Computed values

Crystal & Symmetry & System & Theory & Remark & Result \\
\hline
interstitial O at the coincidence interface of Al-terminated θ-CuAl2(001) with TiN(001) & - & one solute per 0.72 nm² of interface, lattice-matched at 1:4 surface cells with a 0° twist, mismatch strain of 0.3% and 0.3% taken up by TiN & DFT (PBEsol) & the same calculation in r2SCAN missed its lab check; an idealized interface, with no sites tried inside the TiN & change in Griffith work of interfacial separation per solute atom (Rice-Wang, negative if embrittling), solute on the TiN fracture surface 1.34 eV \\
gaseous W(OEt)6 & - & - & PBE0-D3(BJ) & - & minimum W-O distance from the central atom to a ligand 1.873 angstrom; longest tungsten-oxygen distance from centre to ligand 1.924 angstrom; partial charge on the central W from IAO population analysis 2.01 e; Q_Bader of the central W 3.23 e \\
gas-phase reaction Cu(hfac)(C2H4) → Cu(hfac) + C2H4 & - & hfac: hexafluoroacetylacetonato & a collision-limit estimate on CCSD(T)//PBE0-D3(BJ) & not checked against measurements & log10 of an upper bound on the high-pressure rate constant in s⁻¹ at 200 °C -0.2; log10 of an upper bound on the high-pressure rate constant in s⁻¹ at 300 °C 3.1; log10 of an upper bound on the high-pressure rate constant in s⁻¹ at 400 °C 5.3 \\
wurtzite AlN with In on 16.7% of the cation sites & - & (0001) film at -1% biaxial strain, one quasi-random Al40In8N48 cell & DFT (PBEsol) & not checked against measurements & lattice constant a 3.147 angstrom; lattice parameter c 5.143 angstrom \\
Si-Si bond cleavage in Si(OH)3-SiH3 (a cluster model of silicon) by HF2⁻ in aqueous solution & - & no further explicit waters, etchant at 1 mol/L, associative path & DLPNO-CCSD(T)/CBS//B3LYP-D4 plus ωB97M-V/SMD solvation & this method missed its lab check; the change with temperature is unreliable; B3LYP-D4 and ωB97M-V disagree, so the saddle may be misplaced; with so few waters the separated reactants lie too high, so the etchant seems too reactive & lg(k/s⁻¹) per bond from Eyring theory at 80 °C and c(etchant) = 1 mol/L 6.8 \\
H-covered GaN(0001), with one Mg atom in the nearest like top site that isn't bonded to the site & - & reaction H* + H* → H2(g) (recombinative desorption) at two neighbouring top atoms (Ga-H and Ga-H), θ(H) = 3/4, in-plane cell area 1.05 nm² & r2SCAN+rVV10 & this method missed its lab check on barriers; a higher saddle may lie on the way; other bonds change too; the saddle covers only a later part of the step; the surface rearranged as it relaxed & activation energy 0.87 eV; backward barrier from the adsorbed products 0.80 eV \\
amorphous mixed oxide of indium, gallium and zinc in the atomic proportions 1:1:2 & - & Zn atom (with a share of the trapped electrons; neighbours O at 1.95, 2.03 and 2.03 Å; nearest metal Zn at 2.40 Å; 1.72 Å from the defect) at an O vacancy (charge 0; the missing O was bonded to 1 In, 1 Ga and 2 Zn; nearest metals Zn at 1.6 Å, Zn at 1.7 Å, In at 2.1 Å, Ga at 2.9 Å and Ga at 3.7 Å) & HSE06 ΔSCF on r2SCAN geometries & not checked against measurements; a learned potential made the glass; includes a lasting rearrangement of the glass & Zn 2p core-level shift (CLS) from the mean Zn binding energy in the pristine film -0.46 eV \\
fluorinated wurtzite ZnO(0001), with 5.6 bridging F per nm² & - & - & r2SCAN ΔSCF on r2SCAN+rVV10 geometries & its lab check passed, but had no case like this; the slab has an unscreened polarization field & O 1s core ionization energy at an interior site around 5 Å deep (from the vacuum level, calibrated to one experimental peak) 535.95 eV \\
BaCd11 & I4_1/amd, tetragonal & cell and coordinates from the r²SCAN meta-GGA & DFT (PBEsol) & - & resistivity–mean free path product for transport along a, constant-λ approximation 27.6 ×10⁻¹⁶ Ω m²; (ρ₀λ)_c, constant mean free path 34.0 ×10⁻¹⁶ Ω m²; ρλ product (constant mean free path, from the direction-averaged conductivity) 29.4 ×10⁻¹⁶ Ω m² \\
Si in place of one Al atom 4.7 Å below the Al-terminated θ-CuAl2(001) surface & - & - & BEEF-vdW on rescaled rev-vdW-DF2 geometries & the same calculation in rev-vdW-DF2 missed its lab check on pure metals & substitutional energy of Si at the Al site (μ_Si and μ_Al from the pure solids) 0.56 eV \\
reaction RuO2* → RuO* + O* on Al-terminated RuAl(100) precovered with 20.5 O per nm² & - & cell cross-section 1.07 nm^2 & harmonic transition-state theory on rev-vdW-DF2 & this method missed its lab check on clean surfaces' barriers; the surface itself rearranges; the layer rearranges into a higher form than its reference, and a lower one may exist; an adsorbed state may be short-lived; the layer has a lower arrangement that the search missed; may include a further rebuilding of the surface; no saddle, and the path may rise further & log10(k_f/s⁻¹) at 200 °C -11.1; log10(k_f/s⁻¹) at 300 °C -7.0; log10(k_f/s⁻¹) at 400 °C -4.1; common logarithm of the rate constant of the back reaction in s⁻¹ per site, at 300 °C and unit coverages -38.9 \\
bare W(110) surface & - & reaction [C2H5O]* + HfCp(NMe2)3 → NMe2* + [C2H5O]Hf(C5H5)(NMe2)2 (HfCp(NMe2)3 = (cyclopentadienyl)tris(dimethylamido)hafnium) at a full inhibitor layer of ethanol (bound by EtOH → C2H5O* + ½ H2; 6.7 per nm²), less one molecule per cell,, simulation cell cross-section 1.48 nm² & optB88-vdW//r2SCAN+rVV10 & not checked against measurements; a structure isn't fully relaxed; from a constrained structure, not a true saddle; its electronic state is in doubt; the reference layer relaxed to a lower form & activation energy E_a referenced to the adsorbed state 4.38 eV \\
polar orthorhombic (Pca21) Hf0.5Zr0.5O2 with Sc on 6.25% of the cation sites and compensating vacancies on 1.56% of the O sites & - & (111) film at +2% biaxial strain, one quasi-random Hf15Zr15Sc2O63 cell, uniform polarization reversal with the polar and spacer layers swapping roles & DFT (PBEsol) & not checked against measurements & activation barrier for ferroelectric switching 30.8 meV per formula unit; ΔE(reversed − initial), same dopant site occupancy 4.9 meV per formula unit; half the switched polarization along c 44.9 μC/cm2 \\
the gas-phase reaction FeCp2 + H2O → FeCp(OH) + CpH & - & - & PBE0-D3(BJ) & not checked against measurements; the products need a change of spin; the barrier from the reactants' complex may be much higher & apparent enthalpy barrier of the single step at 298 K, relative to infinitely separated reactants 179.5 kJ mol⁻¹; activation entropy at 298 K and 1 bar for a single step, relative to separated reactants -110 J/(mol K) \\
amorphous InGaZnO4 & - & Ga atom (neighbours O at 1.85, 1.86 and 1.87 Å; nearest metal Zn at 2.87 Å; 3.91 Å from the defect) with the most spin in its sphere at an O vacancy (charge +1; the missing O was bonded to 2 Ga and 1 Zn; nearest metals Ga at 2.3 Å, Zn at 2.7 Å, Ga at 3.2 Å, Ga at 3.3 Å and Zn at 3.5 Å) & r2SCAN meta-GGA & a learned potential made the glass; this form is never the stable one in HSE06 & s-channel spin population in the atom's projector augmented-wave sphere 0.069 electrons; p-orbital spin population in the atom's PAW sphere 0.097 electrons; d-projected spin population within the atomic PAW sphere 0.006 electrons \\
the gas-phase dissociation SiMe2(SiMe3) → SiMe(SiMe3) + CH3 & - & - & CCSD(T)//ωB97X-D3(BJ) & not checked against measurements & BDE at 0 K 2.88 eV \\